In3S4 (P-43m) was studied in hybrid DFT (HSE06), where its theoretical band-gap energy equals 0.00 eV.

Within PET-OMat-S (machine-learned potential), NiCu3InBi (#156) (remark: doubtful: it relaxed to a cell whose proportions differ from the given one's by over 8%) is found to have a Hill-averaged shear modulus G_H of 14.97 GPa, a Young's modulus (Voigt–Reuss–Hill average) of 42.10 GPa, a single-crystal elastic constant C11 of 140.7 GPa, a single-crystal elastic constant C12 of 76.58 GPa, a single-crystal elastic constant C13 of 59.37 GPa and a single-crystal elastic constant C33 of 68.01 GPa.

Mn2Fe5Pd (#99) was studied in DFT (PBEsol), where its volumetric mass density equals 8.943 g cm⁻³, its mean NN distance equals 2.436 Å, its length of lattice vector a equals 2.796 Å, its unit-cell parameter c equals 11.77 Å and its average distance from the Pd site to its 8 nearest neighbors equals 2.624 Å.

Hg3HfSe2Br6 (#14) (under +2.25% shear between [100] and [010]) was studied in DFT (r2SCAN), where its effective mass of electrons equals 0.48 m0.

Within r2SCAN+rVV10, VZr3Se5Te3 (#156) is found to have a mean atomic volume of 26.5 Å³ per atom.

Within DFT (PBEsol), FePtNi14 (#38) (-1.5% (100) biaxial strain) is found to have a mean atomic volume of 10.6 Å³ per atom.

LiGeBiS3 (#156) was studied in DFT (PBEsol), where its single-crystal elastic constant C13 equals 28.89 GPa, its single-crystal elastic constant C33 equals 72.59 GPa, its single-crystal elastic constant C44 equals 25.45 GPa and its Voigt-Reuss-Hill Poisson ratio ν_VRH equals 0.261.

Al5N2As2Sb (R3m) was studied in PET-OMAD-S (machine-learned potential), where its Hill-averaged shear modulus G_H equals 28.63 GPa, its Young's modulus (Voigt–Reuss–Hill average) equals 76.41 GPa, its single-crystal elastic constant C11 equals 96.75 GPa, its single-crystal elastic constant C12 equals 48.05 GPa, its single-crystal elastic constant C13 equals 65.78 GPa and its single-crystal elastic constant C33 equals 184.6 GPa.

Within hybrid DFT (HSE06), Ba2FeTaO6 (P4/mmm) (+0.8% biaxial strain in the (001) plane) (remark: not the ground state) is found to have a largest atomic spin magnetic moment of 4.240 μ_B.

Within PBEsol+DMFT, Hf2TiO5 (#36) (pressurized to 2 GPa) is found to have a maximum long-time d-shell magnetic moment in the paramagnetic phase of 1.875 μ_B and a largest instantaneous d-electron local moment of 2.030 μ_B.

Within OFR2, Ta3SBr7 (#8) is found to have a theoretical band-gap energy of 0.88 eV.

Within DFT (PBEsol), Ca2Nb2SnGe (#63) (uniaxially strained by +1% along [010], zero transverse strain) is found to have a density of electronic states g(E) within roughly 0.4 eV on either side of the Fermi level of 0.628 states/eV per atom, a strain energy of 0.685 meV atom⁻¹ and a uniaxial stress σ (positive in tension) of 0.924 GPa.